Within GFN1-xTB (tight binding), Zr substituting for Ti (next to 3 S and 3 Se) in Ti3SeS2 (Cm) (1 in 18) is found to have a DOS within ~0.4 eV of E_F of 2.433 states/eV per atom.
Within DFT (PBEsol), palladosilicide (Pd2Si) is found to have a DOS within ~0.2 eV of E_F of 0.224 states/eV per atom.